Relaxed structures from a DFT study of N on B's site next to Si on B's site in BN (P63/mmc); at the measured lattice

They can include metastable forms, forms that only their symmetry keeps from distorting, and reference structures, such as a clean host or a free molecule. Many lattices were held, and may come from another functional. Learned potentials proposed many of the starting structures, and made any amorphous part.

A supercell with the defect (82 B, 85 N and 1 Si atoms, charge +1), relaxed in r2SCAN:
168
Lattice="-8.764 6.5056 -6.661 -8.764 6.5056 6.661 8.764 6.5056 -6.661" pbc="T T T"
N -0.009 11.575 -11.785
B -1.233 12.362 -11.811
N -1.242 13.787 -11.673
B -6.259 9.392 -8.353
N -5.007 10.113 -8.358
B -5.006 11.559 -8.358
B -2.503 11.557 -8.351
N -6.258 12.283 -8.354
N -3.755 12.281 -8.361
N -1.252 12.281 -8.352
B -3.754 9.39 -8.34
B -1.252 9.386 -8.307
B 1.251 9.391 -8.328
B 3.756 9.396 -8.342
N -2.503 10.112 -8.339
N 0 10.113 -8.33
N 2.505 10.116 -8.337
B -0.002 11.557 -8.342
B -6.254 13.727 -8.343
B -3.754 13.727 -8.349
B -1.253 13.727 -8.345
N -5.006 14.451 -8.343
N -2.503 14.451 -8.343
B -5.004 15.896 -8.335
N -6.259 16.62 -8.332
N -9.902 15.805 -5.3
B 4.987 5.856 -5.151
N 3.751 5.093 -5.121
N -8.777 13.755 -5.058
B -8.721 16.622 -5.083
N -6.262 5.086 -4.981
N -3.76 5.089 -4.973
N -1.258 5.091 -4.977
N 1.246 5.093 -4.996
B -7.512 5.804 -5.032
B -5.01 5.813 -4.978
B -2.509 5.814 -4.974
B -0.008 5.816 -4.982
B 2.494 5.821 -5.03
N -7.514 7.252 -5.007
N -5.011 7.258 -4.981
N -2.509 7.259 -4.966
N -0.005 7.26 -4.973
N 2.5 7.265 -4.997
N 4.999 7.283 -5.017
B -8.754 7.994 -4.992
B -6.263 7.98 -4.991
B -3.759 7.981 -4.975
B -1.257 7.982 -4.97
B 1.245 7.984 -4.979
B 3.747 8.001 -4.989
B 6.26 7.997 -5.003
N -8.76 9.434 -4.982
N -6.264 9.428 -4.991
N -3.76 9.427 -4.971
N -1.257 9.428 -4.96
N 1.248 9.429 -4.97
N 3.756 9.443 -4.979
B -5.012 10.149 -4.991
B -10.013 10.151 -4.972
B -7.512 10.157 -5.002
B -2.508 10.15 -4.978
B -0.004 10.151 -4.969
B 2.498 10.153 -4.976
N -10.013 11.593 -4.966
N -7.516 11.604 -5.029
N -5.013 11.594 -4.998
N -2.509 11.595 -4.975
N -0.004 11.596 -4.97
B -8.774 12.315 -5.017
B -6.263 12.317 -5.019
B -3.762 12.318 -4.992
B -1.256 12.318 -4.979
N -6.273 13.76 -5.016
N -3.764 13.762 -4.99
N -1.258 13.763 -4.982
B -7.521 14.484 -4.994
B -5.015 14.485 -4.991
B -2.511 14.486 -4.987
N -5.005 15.929 -4.967
N -7.491 15.925 -4.921
B -6.246 16.654 -4.946
N -9.984 14.487 -4.678
B -2.503 2.894 -1.684
B 0.001 2.89 -1.691
N -3.755 3.613 -1.68
N -1.251 3.613 -1.684
N 1.252 3.61 -1.692
B -6.263 5.054 -1.679
B -3.757 5.057 -1.672
B -1.249 5.057 -1.677
B 1.255 5.055 -1.69
N -7.513 5.777 -1.683
N -5.008 5.781 -1.676
N -2.503 5.783 -1.659
N 0.001 5.78 -1.68
B -7.517 7.22 -1.679
B -5.016 7.219 -1.658
B 0.009 7.22 -1.656
N -8.764 7.945 -1.68
N -6.26 7.947 -1.668
N 1.254 7.947 -1.666
B -11.267 9.39 -1.67
B -8.766 9.39 -1.673
B -6.27 9.388 -1.662
B 1.263 9.387 -1.658
N -12.519 10.114 -1.668
N -10.015 10.114 -1.665
N -7.511 10.115 -1.674
B -15.021 11.56 -1.669
B -12.518 11.559 -1.661
B -10.016 11.559 -1.653
B -7.515 11.561 -1.664
N -13.772 12.282 -1.668
N -8.762 12.283 -1.651
N -6.257 12.283 -1.663
B -13.77 13.729 -1.673
B -6.261 13.732 -1.669
B -3.756 13.741 -1.673
B -1.251 13.741 -1.675
N -15.024 14.451 -1.686
N -12.519 14.451 -1.667
N -7.511 14.451 -1.658
N -5.007 14.454 -1.684
N -2.504 14.455 -1.68
B -2.502 7.218 -1.611
N -3.755 7.951 -1.597
N -1.251 7.95 -1.604
N -5.005 10.115 -1.608
N -0.001 10.114 -1.602
B -5.015 11.566 -1.627
B 0.008 11.565 -1.625
N -11.267 12.282 -1.649
N -3.753 12.283 -1.617
N -1.254 12.283 -1.617
B -11.265 13.729 -1.633
B -8.766 13.73 -1.63
N -10.015 14.45 -1.588
B -3.796 9.37 -1.489
B -1.208 9.367 -1.479
B -2.503 11.609 -1.496
N -2.503 10.117 -1.134
Si -2.493 10.115 0.809
N -2.499 11.71 1.305
N -3.86 9.37 1.375
B -5.065 10.148 1.54
N -3.744 5.108 1.648
B -2.481 5.821 1.646
N -2.463 7.274 1.572
B -3.761 7.952 1.564
N -2.503 2.931 1.679
B -3.751 3.658 1.671
N -6.264 5.089 1.686
B -7.516 5.811 1.685
B -5.011 5.802 1.671
N -5.007 7.24 1.657
N -7.516 7.256 1.679
B -8.771 7.981 1.679
B -6.266 7.974 1.664
N -11.273 9.425 1.676
N -8.777 9.426 1.681
N -6.289 9.424 1.662
B -12.52 10.15 1.684
B -10.026 10.151 1.679
B -7.535 10.153 1.676
N -7.514 5.777 4.994
B -7.51 7.226 4.979
N -8.765 7.948 4.971
